First-principles data

## Ti3WO8 in Pm
r²SCAN+U results
ΔH_f: -2.9 eV atom⁻¹

## Sc6Mn3Ni6Ir2Ga in P-3m1
r²SCAN results
remark: the magnetic order is undecided
total magnetic moment per atom: 0.0 Bohr magnetons per atom